[DFT-HSE06] an O dangling bond (backed by one Ge) with Cl in place of the O near the interface of GeO2 on Ge(001), 5.0 Å into the amorphous GeO2 from interface 2 (remark: one site in one model; shallow levels aren't counted): stable charge across the gap of Ge = 0.00 e